Calculated properties

(010)-oriented LaWB$_{4}$ surface (Cmmm) by r2SCAN+rVV10 → workfunction 2.48 eV
(10$\bar{1}$2)-oriented MgPt$_{3}$B$_{2}$ surface (P6$_{2}$22) by r²SCAN → workfunction 4.72 eV
(10$\bar{1}$7)-oriented ScTi$_{2}$Mo$_{2}$Ru$_{2}$ surface (R$\bar{3}$m) by r²SCAN → workfunction 4.42 eV
KPt4Si4 (I422), (110) surface by r²SCAN → workfunction 3.05 eV